Calculated properties

formula, case, functional, remark, "core-level S 2p3/2 binding energy (from the vacuum level of the adsorbate-free surface, calibrated to one measured line) [eV]"
a-HfO2 (6.7 OH/nm²), "S atom (bonded to O of the surface) of adsorbed atomic S, coverage 0.84 × 10¹⁴ cm⁻²", HSE06 ΔSCF on r2SCAN+rVV10 geometries, "its lab check passed, but had no case like this; one small patch, and a learned potential made the glass; a bond of the surface opens", 167.33